Computed values

| crystal | space group | method | result |
|---|---|---|---|
| trigonal PaHgLiCl6 | P-31c | r2SCAN+rVV10 | mean Bader charge (Li) 0.91 e; mean Bader charge (Hg) 0.06 e; mean Bader charge (Pa) 2.66 e; mean Bader charge (Cl) -0.61 e |
| monoclinic Ti2Sc4Si3N3 | C2/c | r2SCAN | mean Bader charge (Sc) 1.61 e; mean Bader charge (Ti) 1.52 e; mean Bader charge (Si) -1.23 e; mean Bader charge (N) -1.94 e |
| trigonal AlLaTeO6 | P-31c | r2SCAN | mean Bader charge (La) 2.32 e; mean Bader charge (Al) 2.59 e; mean Bader charge (Te) 3.45 e; mean Bader charge (O) -1.39 e |
| monoclinic Am2FeCoO6 | P21/c | r2SCAN+U | mean Bader charge (Co) 1.52 e; mean Bader charge (Fe) 1.87 e; mean Bader charge (Am) 2.10 e; mean Bader charge (O) -1.26 e |
| rhombohedral PdRh2Fe | R-3m | r2SCAN | mean Bader charge (Fe) 0.59 e; mean Bader charge (Rh) -0.26 e; mean Bader charge (Pd) -0.07 e |
| Sr2Au4InGe3 | P-4m2 | r2SCAN | mean Bader charge (Sr) 1.45 e; mean Bader charge (Au) -0.88 e; mean Bader charge (In) 0.48 e; mean Bader charge (Ge) 0.05 e |
| orthorhombic PtRh2Ge | Cmcm | r2SCAN | mean Bader charge (Rh) -0.11 e; mean Bader charge (Pt) -0.37 e; mean Bader charge (Ge) 0.60 e |
| tetragonal Ga3ZnLa4 | I4/mmm | r2SCAN | mean Bader charge (La) 1.20 e; mean Bader charge (Zn) -0.94 e; mean Bader charge (Ga) -1.29 e |
| Eu5V3O7S6 | Pmmn | r2SCAN | mean Bader charge (Eu) 1.91 e; mean Bader charge (V) 1.90 e; mean Bader charge (O) -1.23 e; mean Bader charge (S) -1.11 e |
| monoclinic Cs2CaAg2(SCN)6·2H2O | P21/c | r2SCAN+rVV10 | mean Bader charge (H) 0.62 e; mean Bader charge (S) 0.18 e |
| orthorhombic Ga5Dy3 | Pnma | r2SCAN | mean Bader charge (Dy) 1.44 e; mean Bader charge (Ga) -0.86 e |
| Mg2In6Sn | P-1 | r2SCAN | mean Bader charge (Mg) 1.45 e; mean Bader charge (In) -0.37 e; mean Bader charge (Sn) -0.70 e |
| monoclinic ZnPd8Si2 | C2/m | r2SCAN | mean Bader charge (Pd) -0.32 e; mean Bader charge (Zn) 0.45 e; mean Bader charge (Si) 1.04 e |
| monoclinic RhPt2S6 | C2/m | r2SCAN+rVV10 | mean Bader charge (Pt) 0.52 e; mean Bader charge (Rh) 0.63 e; mean Bader charge (S) -0.28 e |
| hexagonal ZnPdCe | P-62m | r2SCAN | mean Bader charge (Ce) 1.39 e; mean Bader charge (Pd) -1.22 e; mean Bader charge (Zn) -0.17 e |
| tetragonal V2Ba2O5 | P4/mmm | r2SCAN+U | mean Bader charge (Ba) 1.51 e; mean Bader charge (V) 1.86 e; mean Bader charge (O) -1.35 e |